formula, symmetry, theory, result
Zr3Ti3Ga2Si, P-62m, DFT-r2SCAN, quadrupole coupling size (Ti) 12.3 MHz; highest NQR line (Ti) 2.57 MHz; field gradient Vzz (Ga) 6.33 ×10²¹ V/m²; field gradient's asymmetry (Ga) 0.02; quadrupole coupling size (Ga) 26.2 MHz; highest NQR line (Ga) 13.1 MHz
CuCr2O7·2H2O, "P21/c, no. 14", DFT-HSE06, theoretical least direct gap 3.51 eV
Y4RuRh, C2/c, DFT-r2SCAN, mean interband ε2 from 800 to 2500 nm 34
Fe5Si3O12, "Cc, no. 9", r²SCAN+U, elastic constant (C11) 265 GPa; elastic constant (C12) 113 GPa; elastic constant (C13) 112 GPa; elastic constant (C22) 251 GPa; elastic constant (C23) 128 GPa; elastic constant (C33) 250 GPa
Ba5Ga2As6, Pbam, r²SCAN+rVV10, states at the Fermi level 0.048 per eV per atom
Co3GeSb5, P2/m, DFT-r2SCAN, states at the Fermi level per eV per atom of its element (Co 3d) 0.16; states at the Fermi level per eV per atom of its element (Ge 4s) 0.009; states at the Fermi level per eV per atom of its element (Ge 4p) 0.053; states at the Fermi level per eV per atom of its element (Sb 5s) 0.011; states at the Fermi level per eV per atom of its element (Sb 5p) 0.076
Sr2Ca2Ga3, C2/m, DFT-r2SCAN, colour CIELAB (L*) 81; colour CIELAB (a*) -1; colour CIELAB (b*) 5; colour CIELAB (C*) 5
Li2MgNpSe4, P2/m, r²SCAN shifted to the HSE06 gap, refractive index at 589 nm (at 39° from c) 2.71; refractive index at 589 nm (along b) 2.92; refractive index at 589 nm (at 20° from a) 2.96
Sc3Ru2In3, "P-62m, no. 189", DFT-r2SCAN, plasma frequency 3.78 eV; rms Fermi velocity 3.72 ×10⁵ m/s; resistivity times mean free path 14.7 ×10⁻¹⁶ Ω m²; lowest plasma frequency 3.74 eV; highest plasma frequency 3.80 eV; resistivity times mean free path along best axis 14.6 ×10⁻¹⁶ Ω m²
La6As2TeS3, "C2/m, no. 12", r²SCAN+rVV10, colour CIELAB (L*) 51; colour CIELAB (a*) -11; colour CIELAB (b*) -11; colour CIELAB (C*) 15
Cu2InCrO4, "P-3m1, no. 164", DFT-HSE06, theoretical least direct gap 3.30 eV
Pb5MnS6, C2/m, r²SCAN+rVV10, energy above hull 35 meV/atom; cohesive energy 3.83 eV/atom; density 7.19 g/cm³; formation energy with spin-orbit coupling -0.611 eV/atom